Simulation summary

formula; symmetry; method; remark; mean electronic relative permittivity; long-wavelength refractive index (mean over directions)
SrNiSeO6; P312; DFT (LDA); doubtful; 5.827; 2.414